r²SCAN+rVV10 gives an unsupported (001) nanosheet comprising 6 cationic layers of t-ZrO2 (P42/nmc) (indexed with a = 3.6 Å, b = 3.6 Å, c = 5.2 Å, coverage of 3 H2O per 26 Å² on each surface) (remark: not checked against measurements; the film left that phase as it relaxed, and what it became depends on the search; some molecules are loosely bound and turn easily; sensitive to the arrangement of H) a mean Bader charge of H2O bound to no cations (at the face with the higher vacuum level) of -0.01 e, an average bond length of 1-fold cation-coordinated H2O at the termination with the higher vacuum level of 2.42 Å and an average net Bader charge of H2O with 1 cation neighbor at the higher-vacuum-level surface of 0.01 e.
r²SCAN+rVV10 predicts that an isolated slab with 8 metal-atom layers built from bulk ferroelectric Pca21 HfO2 in the (011) orientation (polar axis along c, 4 H2O adsorbed on each surface per 37 Å² cell) (remark: not checked against measurements) has a mean Bader charge of H2O bound to no cations (at the polarization's negative face) of -0.01 e, a ⟨d(M–H2O)⟩ for H2O bound to 1 cation on the P− face of 2.25 Å and a mean Bader charge on H2O bonded to 1 cation at the negative polar face of 0.02 e.
r²SCAN+rVV10 predicts that a slab model of the monoclinic Hf0.5Zr0.5O2 (001) surface (P21/c, free-standing, 6 cation layers) (alternating Hf and Zr planes, 4 H2O adsorbed per 27 Å² cell on each surface) (remark: not checked against measurements; some molecules are loosely bound and turn easily; sensitive to the arrangement of H) has a mean Bader charge of H2O bound to no cations (at the face with the higher vacuum level) of 0.00 e, an average bond length of 1-fold cation-coordinated H2O at the termination with the higher vacuum level of 2.32 Å and an average net Bader charge of H2O with 1 cation neighbor at the higher-vacuum-level surface of 0.00 e.